First-principles data

[v2-sregTM] trigonal GaIn2As2Sb in #164, (10-10) surface, d_slab = 10.2 Å (remark: doubtful): density of states N(E) averaged over approximately E_F ± 0.2 eV = 0.331 states/eV per atom